According to r2SCAN shifted to the HSE06 gap, KMo2S4 (P2) has a calculated onset–gap separation (E_onset − E_gap) of 0.45 eV, a direct absorption onset at α = 10 μm⁻¹ of 1.18 eV, a direct-transition absorption coefficient α(589 nm) of 7.0 per μm and an ideal solar cell efficiency for a 0.5 μm thick absorber with direct absorption only of 16.1 %.
According to r2SCAN+rVV10 shifted to the HSE06 gap, monoclinic IrS4Sb (C2/m) has a calculated onset–gap separation (E_onset − E_gap) of 0.40 eV, a direct absorption onset at α = 10 μm⁻¹ of 2.43 eV, a direct-transition absorption coefficient α(589 nm) of 0.038 per μm and an ideal solar cell efficiency for a 0.5 μm thick absorber with direct absorption only of 14.9 %.
According to r2SCAN shifted to the HSE06 gap, rhombohedral BaF6Hg (R-3m) has a calculated onset–gap separation (E_onset − E_gap) of 0.03 eV, a direct absorption onset at α = 10 μm⁻¹ of 2.51 eV, a direct-transition absorption coefficient α(589 nm) of 0.00 per μm and an ideal solar cell efficiency for a 0.5 μm thick absorber with direct absorption only of 10.0 %.
According to r2SCAN shifted to the HSE06 gap, trigonal CaO6Rh2 (P-31m) has a calculated onset–gap separation (E_onset − E_gap) of 0.01 eV, a direct absorption onset at α = 10 μm⁻¹ of 1.19 eV, a direct-transition absorption coefficient α(589 nm) of 51 per μm and an ideal solar cell efficiency for a 0.5 μm thick absorber with direct absorption only of 33.0 %.
At the r2SCAN+rVV10 shifted to the HSE06 gap level, orthorhombic Ba2CeS4 (Pbam) shows a calculated onset–gap separation (E_onset − E_gap) of 0.18 eV, a direct absorption onset at α = 10 μm⁻¹ of 2.81 eV, a direct-transition absorption coefficient α(589 nm) of 0.00 per μm and an ideal solar cell efficiency for a 0.5 μm thick absorber with direct absorption only of 11.8 %.
According to r2SCAN+rVV10 shifted to the HSE06 gap, rhombohedral P2S6Te (R3) has a calculated onset–gap separation (E_onset − E_gap) of 0.41 eV, a direct absorption onset at α = 10 μm⁻¹ of 2.40 eV, a direct-transition absorption coefficient α(589 nm) of 0.00 per μm and an ideal solar cell efficiency for a 0.5 μm thick absorber with direct absorption only of 11.6 %.
According to r2SCAN+rVV10 shifted to the HSE06 gap, monoclinic Cs2Ho2PaS6 (C2/m) (remark: 4f levels left out) has a calculated onset–gap separation (E_onset − E_gap) of 0.03 eV, a direct absorption onset at α = 10 μm⁻¹ of 4.68 eV, a direct-transition absorption coefficient α(589 nm) of 4.0 per μm and an ideal solar cell efficiency for a 0.5 μm thick absorber with direct absorption only of 18.8 %.
At the r2SCAN+rVV10 shifted to the HSE06 gap level, hexagonal BaRbSb (P6_3/mmc) shows a calculated onset–gap separation (E_onset − E_gap) of 0.43 eV, a direct absorption onset at α = 10 μm⁻¹ of 1.92 eV, a direct-transition absorption coefficient α(589 nm) of 13 per μm and an ideal solar cell efficiency for a 0.5 μm thick absorber with direct absorption only of 19.0 %.
According to r2SCAN shifted to the HSE06 gap, monoclinic Dy3O3Sb (C2/m) (remark: 4f levels left out) has a calculated onset–gap separation (E_onset − E_gap) of 0.67 eV, a direct absorption onset at α = 10 μm⁻¹ of 1.76 eV, a direct-transition absorption coefficient α(589 nm) of 12 per μm and an ideal solar cell efficiency for a 0.5 μm thick absorber with direct absorption only of 15.2 %.
According to r2SCAN+rVV10 shifted to the HSE06 gap, rhombohedral GdNaTe2 (R-3m) has a calculated onset–gap separation (E_onset − E_gap) of 0.38 eV, a direct absorption onset at α = 10 μm⁻¹ of 2.78 eV, a direct-transition absorption coefficient α(589 nm) of 0.59 per μm and an ideal solar cell efficiency for a 0.5 μm thick absorber with direct absorption only of 15.8 %.
According to r2SCAN shifted to the HSE06 gap, monoclinic CrS6Tl3Y2 (C2/m) has a calculated onset–gap separation (E_onset − E_gap) of 0.51 eV, a direct absorption onset at α = 10 μm⁻¹ of 2.85 eV, a direct-transition absorption coefficient α(589 nm) of 2.0 per μm and an ideal solar cell efficiency for a 0.5 μm thick absorber with direct absorption only of 19.0 %.
At the r2SCAN+rVV10 shifted to the HSE06 gap level, orthorhombic CuSe2SnTeY (Cmcm) shows a calculated onset–gap separation (E_onset − E_gap) of 1.02 eV, a direct absorption onset at α = 10 μm⁻¹ of 2.15 eV, a direct-transition absorption coefficient α(589 nm) of 7.2 per μm and an ideal solar cell efficiency for a 0.5 μm thick absorber with direct absorption only of 11.5 %.